Simulation summary

[r2SCAN] tetragonal MgFeGa (space group P4/nmm): bare plasma frequency ω_pl = 5.48 eV, r.m.s. Fermi speed = 5.53 ×10⁵ m/s, ρλ = 10.9 ×10⁻¹⁶ Ω m², minimum unscreened plasma frequency = 5.15 eV, highest plasma frequency ω_p in any direction = 5.64 eV, ρ × λ (best axis) = 9.53 ×10⁻¹⁶ Ω m²
[r2SCAN+U] CeZr2F11 (space group Ibam): electron density-of-states effective mass = 26 m_0, 300 K effective density of conduction-band states N_C = 3.3e+21 per cm³, energy separation to the next conduction band of the same spin = 0.00 eV, ΔE from CBM to opposite-spin CBM = 0.50 eV, hole DOS effective mass = 25 m_0, N_v at room temperature = 3.2e+21 per cm³
[r2SCAN] rhombohedral LaCo₂Zn (space group R3̄m): bare plasma frequency ω_pl = 3.15 eV, r.m.s. Fermi speed = 3.57 ×10⁵ m/s, ρλ = 19.2 ×10⁻¹⁶ Ω m², minimum unscreened plasma frequency = 2.88 eV, highest plasma frequency ω_p in any direction = 3.27 eV, ρ × λ (best axis) = 18.7 ×10⁻¹⁶ Ω m²
[r2SCAN+U shifted to the HSE06 gap] MoP2O7 (space group P21/c): static refractive index n(0) = 1.78, electronic dielectric constant = 3.17, real refractive index (589 nm) = 1.87, Δn(λ → ∞) = 0.131, birefringence (λ = 589 nm) = 0.183, direct absorption onset at α = 1 μm⁻¹ = 1.93 eV
[r2SCAN+U] rhombohedral Ni₂FeSnO₆ (space group R3): number of 3d electrons per nickel atom in filled states = 8.1, centroid of the occupied Ni 3d PDOS (E_F = 0) = -3.27 eV, number of 3d electrons per iron atom in filled states = 5.6, centroid of the occupied Fe 3d PDOS (E_F = 0) = -6.09 eV, number of 5s electrons per tin atom in filled states = 0.6, centroid of the occupied Sn 5s PDOS (E_F = 0) = -7.02 eV
[r2SCAN] tetragonal Sr₂CaIrO₆ (space group I4/m): average Bader volume of Sr = 17.0 Å³, average Bader volume of Ca = 10.6 Å³, average Bader volume of Ir = 10.3 Å³, average Bader volume of O = 13.7 Å³
[r2SCAN+U] BaMo(BO3)2 (space group P-1): elastic stiffness C45 = -2.6 GPa, elastic stiffness C46 = -14.5 GPa, elastic stiffness C56 = -20.2 GPa
[r2SCAN+rVV10] orthorhombic Cs₃GaTe₄ (space group Imm2): main component V_zz of the EFG tensor at Ga = 7.36 ×10²¹ V/m², η_Q(Ga) = 0.88, modulus of the gallium nuclear quadrupole coupling e²Qq/h = 30.4 MHz, position of the highest-frequency peak in the gallium NQR spectrum = 17.1 MHz
[r2SCAN+rVV10 shifted to the HSE06 gap] monoclinic TlMnNpSe₃ (space group P2₁/m): theoretical energy difference ΔE (absorption onset minus band gap) = 0.33 eV, direct absorption onset at α = 10 μm⁻¹ = 1.91 eV, α_direct at λ = 589 nm = 19 per μm, maximum theoretical PV efficiency for a 0.5-micrometer-thick absorber (direct absorption only) = 20.8 %
[r2SCAN+U] PbCoTc2O8 (space group C2/m): E_form = -1.49 eV atom⁻¹
[r2SCAN+rVV10] Ga2SBr2 (space group P21/m): mean atoms-in-molecules (AIM) charge on Ga = 0.93 e, mean atoms-in-molecules (AIM) charge on S = -0.83 e, mean atoms-in-molecules (AIM) charge on Br = -0.52 e
[r2SCAN+rVV10] orthorhombic Sr₂BiSb₂ (space group Immm): number of 6s electrons per bismuth atom in filled states = 1.9, centroid of the occupied Bi 6s PDOS (E_F = 0) = -10.85 eV, number of 6p electrons per bismuth atom in filled states = 3.6, centroid of the occupied Bi 6p PDOS (E_F = 0) = -2.42 eV, number of 5s electrons per antimony atom in filled states = 1.8, centroid of the occupied Sb 5s PDOS (E_F = 0) = -8.98 eV